First-principles data

[r²SCAN] Ta₈Zn, film with its surfaces parallel to the (110) planes, t ≈ 14 Å, outermost Ta atoms replaced with Zr: theoretical band gap = 0.00 eV
[r²SCAN] ordered InAs₀.₂₅Sb₀.₇₅(010) surface (space group C2/m), 4.2 Å thin film: average nearest-neighbor distance = 2.748 Å, separation of the film's two opposite outermost atomic planes = 3.011 Å, minimum nearest-neighbour distance = 2.641 Å
[GGA-PBEsol] TiWSi (space group Pnma), (001) surface, 8.0 Å film: specific surface energy = 2.71 J/m2
[HSE] Ca₂In₃ (space group Fdd2), Zn substitutional on In (site 1 of 2), 1 of 18 replaced: ΔE_sub = 0.52 eV
[PET-OMat-S (machine-learned potential)] Zr4GaC2 (space group Cmcm), neutral Ga vacancy, 42-atom cell, from the pure elements: formation enthalpy = 2.22 eV
[DFT-LDA] Rh2CoAl4 (space group P4/mmm), Ir substituting for Rh (site 1 of 2), 1 in 8: ΔE_sub = 0.04 eV
[PBEsol+D3(BJ)] MgBi₂O₄(010) surface (space group C2/m), 5.0 Å thin film (remark: doubtful: it includes the strain energy of another functional's geometry): specific surface energy = 1.59 J/m2
[GGA-PBEsol] TeO₂ (tellurium(IV) oxide) (space group Fdd2), (010) face, 10.6 Å thin film: IP = 5.98 eV